Q: What does PBEsol give for a 2D sheet of In3GaTeSe3?
A: The mixing enthalpy ΔH_mix with respect to In3GaSe4 and In3GaTe4 in the same 2D structure is 8.763 meV per atom.